Calculated properties

Compound & Theory & Remark & Bond dissociation energy at 0 K [eV] \\
\hline
reaction HfF$_4$(NH$_3$)(g) → HfF$_4$(g) + NH$_3$(g) & PBE0-D3(BJ)//ωB97X-D3(BJ) & not checked against measurements & 0.98 \\
cleavage of the SiF(SH)–F bond in gas-phase SiF$_2$(SH) & PBE0-D3(BJ)//ωB97X-D3(BJ) & not checked against measurements & 4.63 \\
cleavage of the SeO$_2$Br–Br bond in gas-phase SeO$_2$Br$_2$ & PBE0-D3(BJ)//ωB97X-D3(BJ) & not checked against measurements & 1.49 \\
gas-phase dissociation SiMe2(iBu) → SiMe(iBu) + CH3 & ωB97M-V//ωB97X-D3(BJ) & not checked against measurements & 2.56 \\
reaction WO$_2$(OH)$_2$(g) → WO$_2$(OH)(g) + OH(g) & PBE0-D3(BJ)//ωB97X-D3(BJ) & not checked against measurements & 5.05 \\
the gas-phase dissociation SiHFClBr → SiHClBr + F & CCSD(T)//ωB97X-D3(BJ) & not checked against measurements & 6.62 \\
cleavage of the NbO–H bond in gas-phase Nb(O)H & r²SCAN-D4//ωB97X-D3(BJ) & not checked against measurements & 2.67 \\
gas-phase dissociation SiMe(NCO) → SiMe + NCO & r²SCAN-D4//ωB97X-D3(BJ) & not checked against measurements & 4.69 \\
the gas-phase dissociation SnCl2(NMe3) → SnCl2 + NMe3 & B2GP-PLYP-D3(BJ)//ωB97X-D3(BJ) & not checked against measurements & 1.23 \\
homolytic Pd–allyl bond cleavage in gas-phase Pd(allyl) & r²SCAN-D4//ωB97X-D3(BJ) & not checked against measurements & 1.98 \\
gas-phase dissociation BMeEt → BMe + C2H5 & B2GP-PLYP-D3(BJ)//ωB97X-D3(BJ) & not checked against measurements & 3.09 \\
the gas-phase dissociation Ta(NtBu)H3 → TaH3 + NtBu & B2GP-PLYP-D3(BJ)//ωB97X-D3(BJ) & not checked against measurements & 6.99 \\
gas-phase dissociation AlCpH → AlCp + H & B2GP-PLYP-D3(BJ)//ωB97X-D3(BJ) & not checked against measurements & 1.11 \\
bond breaking in a free XeF molecule to give neutral Xe and F atoms & CCSD(T)//ωB97X-D3(BJ) & not checked against measurements & 0.12 \\
cleavage of the CFI–I bond in gas-phase CFI$_2$ & B2GP-PLYP-D3(BJ)//ωB97X-D3(BJ) & not checked against measurements & 1.52 \\
cleavage of the MoClBr$_2$–Cl bond in gas-phase MoCl$_2$Br$_2$ & CCSD(T)//ωB97X-D3(BJ) & not checked against measurements; some of this molecule's thresholds have a large triples correction & 3.38 \\